{"formula": "L11 PtPd (11-20)", "case": "5.6 Å thick layer", "xc": "DFT-LDA", "work function φ [eV]": 5.5}
{"formula": "tetragonal B2 C1 La1 Ni2 (100)", "sg": "I4/mmm", "case": "7.5 Å thick layer", "xc": "WC", "work function φ [eV]": 3.6}